Computed values

* SiGe2P4 (P21/m): PET-OMAD-S (machine-learned potential) lowest zone-centre optic mode frequency (negative when imaginary) -111.5 cm-1